Simulation summary

HSE06 ΔSCF on r²SCAN+rVV10 geometries run on gaseous chlorine trifluoride (ClF3), F atom (bonded to Cl; F-Cl 1.71 Å; one of 2 alike), isolated molecular species finished: fluorine 1s ionisation energy referred to the vacuum level and calibrated against one measured line = 692.23 eV, F 1s core-level shift (CLS) from the line of F bound to H in gas-phase HF = -2.08 eV
DFT (PBEsol) run on Rh (Fm-3m), Co migration by the vacancy mechanism, path: the lowest for long-range travel, on Rh's site, paired with a vacancy of Rh finished: E_mig = 1.68 eV
a mean-field microkinetic model on RPBE//rev-vdW-DF2 (worse than guessing on published processes) run on thermal ALD of IrAl on Al/Ir-terminated IrAl(110) from IrF6, then Al(C2H5)3, doses: 10 Pa for 2 s then 100 Pa for 10 s, with 5 s purges (remark: this model missed its lab check; saturation is unsure, as dense layers rebuild the surface; no growth of IrAl, with solid C favoured; that may be false, as this functional puts deposition too far uphill) finished: net Al growth per cycle at 200 °C = 0.00 atoms/nm², net Ir growth per cycle at 200 °C = 0.00 atoms/nm², net Al growth per cycle at 300 °C = 0.00 atoms/nm², net Ir growth per cycle at 300 °C = 0.00 atoms/nm²
RPBE run on Fe (bcc) Sigma 11 CSL grain boundary (symmetric tilt, plane (332), rotation axis [11̄0]) (remark: not checked against measurements) finished: ideal work of separation = 3.41 J m⁻²
optB88-vdW//rev-vdW-DF2 run on palladium(IV) fluoride (Fdd2) (remark: not checked against measurements; counts from a falsely ferromagnetic state of an element) finished: ΔH_f(298 K) from Pd(s) and F₂(g, 1 bar), harmonic approximation = -1.298 eV per atom
harmonic transition-state theory on optB88-vdW//rev-vdW-DF2 run on elementary step MoHO₂Br* + * → MoO₂Br* + H* on Mo(110) (remark: the same calculation in rev-vdW-DF2 missed its lab check on barriers) finished: log10 of the forward rate coefficient in s⁻¹ at 200 °C = 8.9, log10 of the forward rate coefficient in s⁻¹ at 300 °C = 9.7, log10 of the forward rate coefficient in s⁻¹ at 400 °C = 10.2, log10(k_rev/s⁻¹) at 300 °C, per site at unit coverages = 7.6
HSE06-D3//r²SCAN+rVV10 run on atomic N adsorbed on bare amorphous InGaZnO4, coverage 0.86 per nm² (remark: not checked against measurements; one small patch, and a learned potential made the glass; a bond of the surface opens) finished: energy of adsorption, negative when adsorption is favorable = -2.39 eV, ΔE_ads relative to ½ N₂(g) = 2.52 eV
r²SCAN with HSE06 band edges run on zinc blende GeSi (F4̄3m), Er_Si defect (remark: not converged with the cell's size; a charge may not be stable; such peaks were too low in GaN; this method missed its lab check on levels) finished: luminescence peak if a centre of charge 0 captures an electron radiatively = 0.37 eV
r²SCAN-D4/SMD//B3LYP-D4 run on aqueous GeF₃-OSiH₃ + HF reaction (Ge–O cleavage, SiGe oxide cluster model), 3 additional explicit H₂O, etchant at 1 mol L⁻¹, associative reaction path (remark: this method missed its lab check) finished: Gibbs free energy of activation ΔG‡ at 25 °C for the greatest climb from the reactants or any previously reached minimum = 42.1 kJ mol⁻¹, log10 k (Eyring, per bond, k in s⁻¹, 25 °C, 1 M etchant) = 5.4
r²SCAN + transition-state theory with a kT/h prefactor run on regular Si-N bond near the interface of nitrided SiO2 on Si(001), 1.5 Å into the amorphous SiO2 from interface 1, total charge 0, reaction: Si-N + H2 → Si-H + H-N (remark: one path at one site in one model; may include a change elsewhere in the stack; not checked against measurements) finished: log10 of the ZPE-corrected reverse rate constant in s⁻¹ at 125 °C = -7.7, log10 of the ZPE-corrected reverse rate constant in s⁻¹ at 400 °C = 0.9
r²SCAN-D4/SMD//B3LYP-D4 run on F⁻-mediated splitting of Si(OSiH₃)₂(OH)-OH (SiO₂ model cluster) at its Si–O bond under aqueous conditions, 3 additional explicit H₂O, etchant at 1 mol L⁻¹, associative reaction path (remark: this method missed its lab check) finished: Gibbs energy change ΔG for forming the prereaction complex from the separated reactants at 25 °C = 7.8 kJ mol⁻¹, free energy of the Si–F bond-forming transition state TS1 relative to the isolated reactants at 25 °C = 30.9 kJ mol⁻¹, ΔG_IM relative to the sum of the isolated reactants (adduct intermediate, T = 25 °C) = 22.1 kJ mol⁻¹, Gibbs free energy ΔG at 25 °C of the second transition state, involving cleavage of the Si–O bond and 2 hydrogen transfers, referenced to infinitely separated reactants = 76.3 kJ mol⁻¹, ΔG of the product complex vs. separated reactants (25 °C) = 18.3 kJ mol⁻¹
HSE06 hybrid DFT run on 3R-MoS2 (R3m), As on Mo's site (remark: this method missed its lab check) finished: most positive thermodynamically stable charge state = 0.00 e